Formula, Symmetry, Theory, Elastic Debye temperature [K], measured
full-Heusler Co2ZrGa, Fm-3m, r²SCAN, 429.9, -
B2 AlRh, -, BLYP, 425.4, -
ordered MgSe₀.₈Te₀.₂, I4̄m2, LDA, 240.5, -
Ni, Fm3̄m, LDA, 515.0, Debye temperature = 456 K (bulk)